Crystal  System  Theory  Remark  Segregation energy relative to the most stable bulk Mo site (negative = bound) [eV]
O_i at the bcc Mo Σ33 (-2 -13 5)/(-3 -3 2) asymmetric boundary (33.6°)  stability rank 86 (of 90 sites, from the most stable down) by ML interatomic potential, 0.72 solute atoms per nm² of area  PBEsol  not checked against measurements  -0.54